Within r2SCAN+U, tetragonal PaFeGe<sub>2</sub>O<sub>8</sub> (I-4m2) is found to have a cell volume per atom of 12.2 A^3/atom.
Within DFT (r2SCAN), orthorhombic IrNbTa<sub>2</sub> (Ama2) is found to have a calculated E<sub>gap</sub> with SO coupling of 0.00 eV.
Within r2SCAN+rVV10, TlCeHgTe3 (Cmcm) is found to have a cell volume per atom of 33.8 A^3/atom.
monoclinic HfCu<sub>2</sub>K<sub>2</sub>S<sub>4</sub> (C2/m) was studied in r2SCAN shifted to the HSE06 gap, where its n<sub>∞</sub> equals 2.51, its high-frequency dielectric constant ε<sub>∞</sub> equals 6.32, its refractive index n (λ = 589 nm) equals 2.77, its long-wavelength birefringence equals 0.377, its birefringence at 589 nm equals 0.592 and its absorption threshold for vertical transitions at α = 1 μm⁻¹ equals 1.86 eV.
Co2MnS4 (Fd-3m) was studied in DFT (r2SCAN), where its per-atom electron population of the occupied Co(3d) states equals 7.6, its band center ε_3d − E<sub>VBM</sub> of occupied Co states equals -1.51 eV, its per-atom electron population of the occupied Mn(3d) states equals 5.3, its band center ε_3d − E<sub>VBM</sub> of occupied Mn states equals -2.66 eV, its per-atom electron population of the occupied S(3p) states equals 4.6 and its band center ε_3p − E<sub>VBM</sub> of occupied S states equals -3.59 eV.
Within DFT (r2SCAN), rhombohedral Pt<sub>3</sub>PdNi<sub>3</sub> (R-3) is found to have a μ_0M_s of 0.51 T and a P(E<sub>F</sub>) of -63 %.
orthorhombic Al<sub>5</sub>AgSc<sub>6</sub> (Cmmm) was studied in DFT (r2SCAN), where its Bader volume averaged over Sc sites equals 12.6 Å³, its Bader volume averaged over Ag sites equals 26.0 Å³ and its Bader volume averaged over Al sites equals 26.5 Å³.
Within hybrid DFT (HSE06), orthorhombic TaI<sub>2</sub>Cl<sub>2</sub> (Immm) is found to have a calculated band gap of 2.00 eV.
Within DFT (r2SCAN), rhombohedral CoBiSe<sub>2</sub> (R-3m) is found to have a reflectance dip wavelength of 580 nm and a dip reflectance of 49 %.
tetragonal Sn<sub>4</sub>Rh<sub>3</sub>NiCa<sub>2</sub> (P-4m2) was studied in DFT (r2SCAN), where its maximum ρλ over the transport axes equals 28.2 ×10⁻¹⁶ Ω m².
Within DFT (r2SCAN), rhombohedral Cu<sub>2</sub>LaSi (R-3m) is found to have an unscreened free-electron (Drude) plasma energy of 4.94 eV, an unscreened plasma energy (minimum over polarisation directions) of 3.47 eV, a lowest volume plasmon energy E<sub>p</sub> of 12.78 eV, a −ε′/ε″ (633 nm) of 0.03, a solar-weighted absorptance of an optically thick sample of 42 % and a visible light transmission (VLT) through a 10 nm film of 31 %.
Within r2SCAN+U, trigonal K<sub>2</sub>FeP<sub>2</sub>O<sub>8</sub> (P-3) is found to have a per-atom electron population of the occupied O(2p) states of 5.0 and a band center ε_2p − E<sub>VBM</sub> of occupied O states of -2.56 eV.
Within r2SCAN+U+rVV10, trigonal NiMnO<sub>2</sub>H<sub>2</sub>Cl<sub>2</sub> (P3m1) is found to have a basal-plane hole effective mass of 5.0 m_0.
Within DFT (r2SCAN), monoclinic Na<sub>2</sub>S<sub>2</sub>O<sub>5</sub> (P2<sub>1</sub>/c) is found to have an energy spacing of the two uppermost valence bands of 0.00 eV.
Within r2SCAN+rVV10, monoclinic MnC6N2H4Br2 (P2_1) is found to have a Bader volume averaged over Mn sites of 11.3 Å³, a Bader volume averaged over C sites of 10.6 Å³, a Bader volume averaged over N sites of 17.2 Å³, a Bader volume averaged over H sites of 5.9 Å³ and a Bader volume averaged over Br sites of 37.6 Å³.
Within r2SCAN+rVV10 shifted to the HSE06 gap, monoclinic PmLaK<sub>2</sub>Te<sub>4</sub> (P2/m) is found to have a n<sub>∞</sub> of 2.48, a high-frequency dielectric constant ε<sub>∞</sub> of 6.17, a refractive index n (λ = 589 nm) of 2.81, a long-wavelength birefringence of 0.172, a birefringence at 589 nm of 0.314 and an absorption threshold for vertical transitions at α = 1 μm⁻¹ of 2.63 eV.
monoclinic MoBiO<sub>4</sub>F (P2<sub>1</sub>/c) was studied in DFT (r2SCAN), where its G equals 27.7 GPa, its elastic modulus equals 72.5 GPa, its Poisson's ratio equals 0.31, its mass density equals 6.07 g/cm3, its inverse volume compressibility equals 62.9 GPa and its universal anisotropy index A^U equals 0.45.
Within DFT (r2SCAN), orthorhombic IrCo<sub>3</sub>Sc<sub>4</sub> (Pmmm) is found to have a single-crystal elastic constant C11 of 228 GPa, a single-crystal elastic constant C12 of 65.8 GPa, a single-crystal elastic constant C13 of 60.9 GPa, a single-crystal elastic constant C22 of 208 GPa, a single-crystal elastic constant C23 of 76.1 GPa and a single-crystal elastic constant C33 of 200 GPa.
rhombohedral NiMgAs (R-3m) was studied in DFT (r2SCAN), where its plasma frequency ω<sub>p</sub> equals 4.29 eV, its root mean square (RMS) electron velocity on the Fermi surface equals 5.01 ×10⁵ m/s, its λ × ρ<sub>0</sub> equals 14.3 ×10⁻¹⁶ Ω m², its smallest principal plasma frequency equals 4.14 eV, its maximum Drude plasma frequency equals 4.36 eV and its best-axis ρλ equals 14.1 ×10⁻¹⁶ Ω m².
Ti3Pd4Sb4 (Pm) was studied in DFT (r2SCAN), where its average QTAIM charge of Ti equals 1.36 e, its average QTAIM charge of Pd equals -0.65 e and its average QTAIM charge of Sb equals -0.37 e.
orthorhombic Rh<sub>3</sub>V<sub>12</sub>Si (Pmmm) was studied in DFT (r2SCAN), where its per-atom electron population of the occupied V(3d) states equals 4.0, its mean energy of the filled vanadium 3d states measured from the Fermi level equals -1.82 eV, its per-atom electron population of the occupied Rh(4d) states equals 8.2, its mean energy of the filled rhodium 4d states measured from the Fermi level equals -3.78 eV, its per-atom electron population of the occupied Si(3p) states equals 3.2 and its mean energy of the filled silicon 3p states measured from the Fermi level equals -3.87 eV.
MgNi2WO6 (R3) was studied in r2SCAN+U, where its basal-plane hole effective mass equals 3.3 m_0 and its m*<sub>h</sub>,∥c equals 47 m_0.
triclinic AgCa<sub>2</sub>TeO<sub>6</sub> (P1) was studied in hybrid DFT (HSE06), where its magnitude of the largest Ag magnetic moment within atomic spheres equals 0.50 Bohr magnetons and its magnitude of the largest O magnetic moment within atomic spheres equals 0.13 Bohr magnetons.
Within DFT (r2SCAN), monoclinic NaLi2SiF8 (No. 10) is found to have an energy above the convex hull of 45 meV per atom, a cohesive energy of 4.34 eV per atom and a mass density of 2.83 g/cm3.